* PuNi₄Au in F4̄3m, cubic: r2SCAN states at the Fermi level per eV per atom of its element (Pu 6d) 0.16, states at the Fermi level per eV per atom of its element (Pu 5f) 0.69, states at the Fermi level per eV per atom of its element (Ni 3d) 0.51, states at the Fermi level per eV per atom of its element (Au 5d) 0.046
* CuAgIn₄ in I4/mcm, tetragonal: r2SCAN states at the Fermi level per eV per atom of its element (Cu 3d) 0.077, states at the Fermi level per eV per atom of its element (Ag 4d) 0.050, states at the Fermi level per eV per atom of its element (In 5s) 0.093, states at the Fermi level per eV per atom of its element (In 5p) 0.32
* RbPt4O8 in R-3m: r2SCAN states at the Fermi level per eV per atom of its element (Pt 5d) 0.91, states at the Fermi level per eV per atom of its element (O 2p) 0.34
* Ca₂Ag₄F₉ in C2/c, monoclinic: r2SCAN states at the Fermi level per eV per atom of its element (Ag 4d) 0.92, states at the Fermi level per eV per atom of its element (Ca 3d) 0.013, states at the Fermi level per eV per atom of its element (F 2p) 0.19